{"compound": "gaseous P(iPr)Cl2", "system": "name: dichloro(isopropyl)phosphine", "method": "ωB97M-V//ωB97X-D3(BJ)", "contribution of phosphorus 3p atomic orbitals to the molecular orbital that loses an electron on vertical ionization [%]": 40, "contribution of chlorine 3p atomic orbitals to the molecular orbital that loses an electron on vertical ionization [%]": 31, "contribution of carbon 2p atomic orbitals to the molecular orbital that loses an electron on vertical ionization [%]": 13, "contribution of phosphorus 3s atomic orbitals to the molecular orbital that loses an electron on vertical ionization [%]": 12, "rms radius of the hole orbital for vertical ionization [Å]": 1.9}
{"compound": "gaseous PHMe2", "system": "name: dimethylphosphine", "method": "ωB97M-V//ωB97X-D3(BJ)", "contribution of phosphorus 3p atomic orbitals to the molecular orbital that loses an electron on vertical ionization [%]": 68, "contribution of phosphorus 3s atomic orbitals to the molecular orbital that loses an electron on vertical ionization [%]": 14, "contribution of hydrogen 1s atomic orbitals to the molecular orbital that loses an electron on vertical ionization [%]": 10, "contribution of carbon 2p atomic orbitals to the molecular orbital that loses an electron on vertical ionization [%]": 7, "rms radius of the hole orbital for vertical ionization [Å]": 1.6}